Calculated properties

At the RPBE ΔSCF on r2SCAN+rVV10 geometries level, a surface Ta atom (bonded to 5 N, and to C of the adsorbate; 2.6 Å below the adsorbate-free surface's top heavy atom) beside reacted CF2 (split into C (on N and Ta) and 2 × F (on Ta)) on distorted form of the adsorbate-free c-TaN(100) surface (adsorption density 0.65 nm⁻²) (remark: its lab check passed, but had no case like this; the thin slab distorts; the surface is metastable, as it has a lower form; the slab is probably too thin, so it may be 0.4 eV off; its calibration, in a metal, may not carry over; other products may be lower) shows a Ta 4f7/2 BE (vs. E_F, one-point calibration to experiment) of 23.30 eV.
According to PBEsol ΔSCF on r2SCAN+rVV10 geometries, a Ta atom (bonded to 4 N, and to O of the surface) of intact adsorbed Ta(NtBu)(NMe2)3 on hydroxyl-covered (0001) face of alpha-Al₂O₃ bearing 15.3 bridged OH groups per square nanometre (adsorption density 0.73 nm⁻²) (remark: its lab check passed, but had no case like this; its calibration, in a metal, may not carry over; less sure for a transition metal in a compound) has a Ta 4f7/2 binding energy (referenced to the vacuum level of the adsorbate-free surface, calibrated to one measured line) of 28.08 eV.
At the RPBE ΔSCF on r2SCAN+rVV10 geometries level, a surface Ta atom (bonded to 2 H and 10 Ta; level with the adsorbate-free surface's top heavy atom; one of 2 alike) beside reacted GeH4 (split into GeH (on Ta) and 3 × H (on Ta)) on clean Ta(110) (adsorption density 0.81 nm⁻²) (remark: its lab check passed, but had no case like this; other products may be lower) shows a Ta 4f7/2 BE (vs. E_F, one-point calibration to experiment) of 22.03 eV and a XPS chemical shift of Ta 4f7/2 from the substrate component of 0.46 eV.
According to PBEsol ΔSCF on r2SCAN+rVV10 geometries, a Ta atom (in C6H19N3OTa; bonded to O and 3 N, and to 2 O of the surface) of the adsorbed product of the step O-Ta(NMe2)4* + H2O → O-Ta(NMe2)3(OH)* + HNMe2 (earlier: Ta(NMe2)5 binds at O-H and loses NMe2 as HNMe2) on hydroxylated monoclinic HfO2(-111), with 2.3 terminal OH and 2.3 bridging OH per nm² (coverage 0.76 per nm²) (remark: its lab check passed, but had no case like this; its calibration, in a metal, may not carry over; the product may have lower forms; less sure for a transition metal in a compound) has a Ta 4f7/2 binding energy (referenced to the vacuum level of the adsorbate-free surface, calibrated to one measured line) of 30.07 eV.
At the HSE06 ΔSCF on r2SCAN+rVV10 geometries level, a Ta atom (bonded to 5 Cl, and to O of the surface) of intact adsorbed TaCl5 on bare MgO(100) surface (adsorption density 0.71 nm⁻²) (remark: its lab check passed, but had no case like this; its calibration, in a metal, may not carry over; a bond of the surface opens; less sure, as electrons probably drifted into a level that the hole pulls down; less sure for a transition metal in a compound) shows a Ta 4f7/2 binding energy (referenced to the vacuum level of the adsorbate-free surface, calibrated to one measured line) of 31.41 eV.